DFT results

- NaBe4P3 (P-3m1, no. 164): r²SCAN+rVV10 lowest optical vibration 103 cm⁻¹, highest vibration at Γ, with the longitudinal shift 743 cm⁻¹, frequency of Na in step with its own copies 175 cm⁻¹
- Li2ZrCl6 (P-31m): r²SCAN+rVV10 lowest optical vibration 95 cm⁻¹, highest vibration at Γ, with the longitudinal shift 372 cm⁻¹, total width of the hyperbolic ranges 58 cm⁻¹, lowest polar vibration 113 cm⁻¹
- Cs2K7O3I3 (P4/mmm, no. 123): r²SCAN+rVV10 lowest optical vibration 24 cm⁻¹, highest vibration at Γ, with the longitudinal shift 323 cm⁻¹, frequency of K in step with its own copies 112 cm⁻¹
- Be2GeF6 (C2, no. 5): r²SCAN+rVV10 lowest optical vibration 93 cm⁻¹, highest vibration at Γ, with the longitudinal shift 980 cm⁻¹, total width of the hyperbolic ranges 478 cm⁻¹
- Y2AsO4(N3) (P-1): r²SCAN+rVV10 lowest optical vibration 74 cm⁻¹, highest vibration at Γ, with the longitudinal shift 2265 cm⁻¹, total width of the hyperbolic ranges 565 cm⁻¹, lowest polar vibration 95 cm⁻¹
- chalcopyrite lithium indium telluride: r²SCAN+rVV10 lowest optical vibration 43 cm⁻¹, highest vibration at Γ, with the longitudinal shift 334 cm⁻¹
- B-V2O5 (C2/c): r²SCAN+rVV10 lowest optical vibration 111 cm⁻¹, highest vibration at Γ, with the longitudinal shift 1009 cm⁻¹
- ThSnO3 (P4/nmm): r²SCAN+rVV10 lowest optical vibration 61 cm⁻¹, highest vibration at Γ, with the longitudinal shift 590 cm⁻¹, total width of the hyperbolic ranges 109 cm⁻¹
- NaLiZnTe2 (P3m1): r²SCAN+rVV10 lowest optical vibration 55 cm⁻¹, highest vibration at Γ, with the longitudinal shift 363 cm⁻¹, frequency of Na in step with its own copies 142 cm⁻¹
- NbO2(ClO2) (P21, no. 4): r²SCAN+rVV10 lowest optical vibration 60 cm⁻¹, highest vibration at Γ, with the longitudinal shift 933 cm⁻¹, total width of the hyperbolic ranges 648 cm⁻¹, lowest polar vibration 60 cm⁻¹
- Sr4PtSe3 (Pm-3m, no. 221): r²SCAN+rVV10 lowest optical vibration 48 cm⁻¹, highest vibration at Γ, with the longitudinal shift 197 cm⁻¹
- sodium tetrafluoroaluminate (Cmcm, no. 63): r²SCAN+rVV10 lowest optical vibration -22 cm⁻¹, highest vibration at Γ, with the longitudinal shift 760 cm⁻¹
- β′-molybdenum(VI) oxide: r²SCAN+rVV10 lowest optical vibration 75 cm⁻¹, highest vibration at Γ, with the longitudinal shift 1021 cm⁻¹
- zircon-type scandium phosphate (I41/amd, no. 141): r²SCAN+rVV10 lowest optical vibration 118 cm⁻¹, highest vibration at Γ, with the longitudinal shift 1208 cm⁻¹
- Ta2O3BrCl3 (Cm): r²SCAN+D4 lowest optical vibration 49 cm⁻¹, highest vibration at Γ, with the longitudinal shift 950 cm⁻¹, total width of the hyperbolic ranges 677 cm⁻¹, lowest polar vibration 49 cm⁻¹
- NaTaMoO6 (Cm, no. 8): r²SCAN+rVV10 lowest optical vibration 79 cm⁻¹, highest vibration at Γ, with the longitudinal shift 986 cm⁻¹, total width of the hyperbolic ranges 637 cm⁻¹, lowest polar vibration 79 cm⁻¹